DFT results

Task: estimate the PBE result for GeSi3O8 in P312 (P312 order with 38% unlike pairs) (remark: doubtful: it includes the strain energy of another functional's geometry).
Answer: ΔE relative to the P3 configuration -0.986 meV atom⁻¹